DFT results

Task: estimate the PBEsol+D3(BJ) result for the Al_Ga defect in In3GaSe2S2 (space group P3m1) (under -3% of biaxial strain in the (0001) plane, 1 in 4) (remark: doubtful).
Answer: theoretical widest gap near the Fermi level 1.197 eV

Task: estimate the HSE06@PBE result for the neutral Va_O defect in alpha-aluminum oxide (space group R-3c) (40-atom cell).
Answer: theoretical widest gap near the Fermi level 4.997 eV and theoretical gap between filled and empty levels 4.997 eV
In the lab, undoped Al2O3 (α, R-3c) shows a band gap of 8.8 eV (300 K).